DFT results

At the B3LYP-D4/C-PCM with no outer waters level, [WO2(C2H2O3)(OH)2]2− in water (distorted octahedral, singlet, ligand bound by 1 alcohol O and 1 carboxyl O; ligand, in any protonation state: glycolate) shows a r(O–H) for the most positive H of 0.968 angstrom, a zero-point vibrational energy of 200.8 kJ mol⁻¹ and a tungsten coordination number (CN) of 6.